Computed values

Task: estimate the r²SCAN result for CaRa3F8 (I4/mmm, tetragonal).
Answer: energy above hull (E_hull) 54 meV per atom, cohesive energy per atom 5.19 eV per atom, crystallographic density Dx 6.20 g/cm³ and formation energy E_f calculated with spin–orbit coupling (SOC) -4.060 eV per atom

Task: estimate the r2SCAN+U result for WMgLiF6 (P-31c, trigonal).
Answer: formation energy -3.1 eV per atom

Task: estimate the r²SCAN result for Ga3ZnY4 (Pmm2, orthorhombic).
Answer: avg. Bader vol. (Y) 18.2 Å3, avg. Bader vol. (Zn) 28.6 Å3 and avg. Bader vol. (Ga) 29.9 Å3

Q: What does r²SCAN give for Rh7Hf4Si6 (Im-3m, cubic)?
A: The elastic constant C11 is 319 GPa, the elastic constant C12 is 152 GPa and the elastic constant C44 is 123 GPa.

Task: estimate the r²SCAN result for Ni2Zr2P3 (C2/m, monoclinic).
Answer: elastic constant C46 -13.0 GPa

Q: What does r2SCAN+rVV10 give for NpLiRbTe3 (Cmcm, orthorhombic)?
A: The Bader partial charge averaged over Rb sites is 0.80 e, the Bader partial charge averaged over Li sites is 0.86 e, the Bader partial charge averaged over Np sites is 1.72 e and the Bader partial charge averaged over Te sites is -1.13 e.

Q: What does r²SCAN give for PdAu6In (Amm2)?
A: The CIE L* is 84, the a* (CIELAB colour) is 1, the colour coordinate b* is 10 and the chroma in the CIE L*a*b* colour space is 10.

Q: What does r²SCAN give for CuW2P3 (C2/m, monoclinic)?
A: The DOS at the Fermi level is 0.34 per eV per atom.

Task: estimate the r²SCAN result for orthorhombic TiGd2O5.
Answer: conduction-band density-of-states effective mass 4.1 mₑ, conduction-band effective DOS at room temperature 2.1e+20 cm⁻³, energy offset of the next same-spin conduction band 0.00 eV, E_CBM(opposite spin) − E_CBM 0.00 eV, hole effective mass 4.7 mₑ and hole density-of-states effective mass 2.6 mₑ

Q: What does r2SCAN+rVV10 shifted to the HSE06 gap give for Zr6MnCsI14 (Cmce, orthorhombic)?
A: The refractive index na at 589 nm is 2.86, the index of refraction along b at a wavelength of 589 nm is 2.83 and the c-axis refractive index at 589 nm is 2.85.

Task: estimate the r2SCAN+rVV10 result for CH7N7O4 (P-1, triclinic).
Answer: Bader partial charge averaged over C sites 1.83 e, Bader partial charge averaged over H sites 0.48 e, Bader partial charge averaged over O sites -0.52 e and Bader partial charge averaged over N sites -0.44 e

Q: What does r²SCAN give for PuHg2F8 (C2, monoclinic)?
A: The CBM effective mass is 27.00 mₑ.

Q: What does r2SCAN+U give for MnMgY2O6 (C2/m, monoclinic)?
A: The ΔE to next VB (same spin) is 0.15 eV.

Q: What does r2SCAN shifted to the HSE06 gap give for CaCuScSeS2 (Cmcm)?
A: The computed energy difference ΔE (absorption onset minus band gap) is 0.22 eV, the photon energy at which the direct absorption coefficient reaches 10 μm⁻¹ is 2.99 eV, the direct absorption coefficient at 589 nm is 0.96 per μm and the ideal solar conversion efficiency of a 0.5 micron thick PV cell without phonon-assisted absorption is 17.6 %.

Q: What does r²SCAN give for Ta2Nb3Au (P4/mmm)?
A: The interband contribution to ε2 at 3 eV is 15 and the interband contribution to ε2 at 5 eV is 13.

Task: estimate the r²SCAN result for YbIrF7 (P21).
Answer: energy above hull (E_hull) 0.0 meV per atom, cohesive energy per atom 4.45 eV per atom, crystallographic density Dx 6.61 g/cm³ and formation energy E_f calculated with spin–orbit coupling (SOC) -2.785 eV per atom

Task: estimate the r2SCAN+rVV10 result for La5Sb2As2 (Cmce).
Answer: DOS at the Fermi level 0.89 per eV per atom

Q: What does r²SCAN give for V4PbBa3O14 (P-1, triclinic)?
A: The avg. Bader vol. (Ba) is 23.9 Å3, the avg. Bader vol. (Pb) is 22.3 Å3, the avg. Bader vol. (V) is 7.6 Å3 and the avg. Bader vol. (O) is 16.4 Å3.

Task: estimate the r²SCAN result for bowieite (Rh2S3).
Answer: c-axis hole mass mh,c 0.45 mₑ, mh* (∥ b) 0.93 mₑ and mh* along a 1.8 mₑ

Q: What does r2SCAN+rVV10 shifted to the HSE06 gap give for NpSrBr6 (C2/m, monoclinic)?
A: The static index of refraction (electronic only) is 1.85, the high-frequency relative permittivity is 3.42, the n at 589 nm is 1.91, the double refraction at long wavelengths is 0.028, the birefringence value (Δn) at λ = 589 nm is 0.030 and the constringence is 19.

Task: estimate the r2SCAN+rVV10 result for C26H34N2O4S4 (P-1).
Answer: conduction-band density-of-states effective mass 2.8 mₑ, conduction-band effective DOS at room temperature 1.2e+20 cm⁻³, energy separation to the next conduction band 1.52 eV, hole effective mass 1.7 mₑ, hole density-of-states effective mass 2.5 mₑ and effective valence band density of states (300 K) 9.9e+19 cm⁻³

Task: estimate the r2SCAN + SOC result for Cr2GaTlO8 (P-3m1, trigonal).
Answer: SOC-induced valence-band spin splitting 0.00 meV, coefficient α of the SOC-induced valence-band spin splitting 0.00 eV Å, conduction-band spin splitting 0.00 meV and conduction band spin splitting parameter αc 0.00 eV Å

Q: What does r2SCAN+rVV10 give for PaLiCsCl6 (P-31c, trigonal)?
A: The ΔE to next VB (same spin) is 0.00 eV.

Task: estimate the r2SCAN+rVV10 result for C8H14N4NiO8 (C2/c, monoclinic).
Answer: V/N 8 Å3/atom